Simulation summary

We ran optB88-vdW//rev-vdW-DF2 on the reaction Mo(N(CH3)2)2* → Mo(N(CH3)2)* + N(CH3)2* on Si-terminated hexagonal MoSi2(10-11) (remark: this method puts whole depositions too far uphill) and found that its surface reaction energy ΔE, each adsorbate in its own cell is -0.20 eV.
When the reaction SiHOC(CH3)(CHC(CH3)(O))* → acac* + SiH* on Ru(10-11) (acac: acetylacetonate) is calculated with RPBE//rev-vdW-DF2 (remark: not checked against measurements), the surface reaction energy ΔE, each adsorbate in its own cell is -0.85 eV.
We ran PBE0-D3(BJ) on r2SCAN+rVV10 geometries on the reaction Si-C + NH3 → Si-NH2 + H-C of one molecule with one Si-C bond in organosilicate glass (SiCOH) with 25% of the bridging O atoms replaced by CH2 (Si32C16O48H32 supercell) (one typical bond, r = 1.87 Å, θ(Si–C–X) = 108°/108°/120°, nearest neighbors of attacked Si: 2 O and 2 C, of leaving C: 2 H and 2 Si) (remark: the same calculation in r2SCAN+rVV10 missed its lab check on reaction energies; the glass is a bond-switching model) and found that its product-state energy with the free molecule plus empty glass as the zero of energy (negative = more stable) is 0.46 eV.
We ran optB88-vdW//rev-vdW-DF2 on the IrCl(CO)3* → IrCl(CO)2* + CO* reaction on silicon-terminated IrSi(011) (axes b < a < c) (remark: this method puts whole depositions too far uphill) and found that its surface reaction energy ΔE, each adsorbate in its own cell is -0.44 eV.
When the reaction CCCC* → CCC* + C* on Si-terminated NiSi2(111) is calculated with rev-vdW-DF2 (remark: not checked against measurements; the surface itself rearranges), the surface reaction energy ΔE, each adsorbate in its own cell is 1.25 eV.
When the reaction C2H4(g) → C2H4* (addition to dangling bonds; one C atom bonds to each site) at neighbouring atoms of two dimers in one row (bare Ge and bare Ge) on clean (001) surface of silicon with 2×1 periodicity (2.36 nm² surface cell) is calculated with RPBE//r2SCAN+rVV10 (remark: not checked against measurements; a state with two lone dangling bonds may have a lower, spin-polarized form), the energy of reaction, from isolated reactants to product is -0.42 eV.
We ran optB88-vdW//rev-vdW-DF2 on the reaction CH3C(O)CHC(CH2)O* → CH3CCHC(CH2)O* + O* on Ni/Si-terminated NiSi(111) (remark: not checked against measurements) and found that its surface reaction energy ΔE, each adsorbate in its own cell is -0.70 eV.
We ran r2SCAN+rVV10//rev-vdW-DF2 on CCCCC* dissociation into CCCC* and C* on the Si-terminated PtSi(011) surface (lattice parameters b < a < c) (remark: not checked against measurements) and found that its surface reaction energy ΔE, each adsorbate in its own cell is 0.95 eV.